Simulation summary

compound	symmetry	method	calculated band gap [eV]
SnSiO4	I41md	PBE0@PBE	5.02
K2NaCl3	I4/mmm	PBE+D3(BJ)	5.02